Calculated properties

Ti2PdAl8 in P4/mmm, tetragonal, Ti-site Mg, 1 in 8; r²SCAN-L (remark: doubtful: it includes the strain energy of another functional's geometry); substitution energy 1.58 eV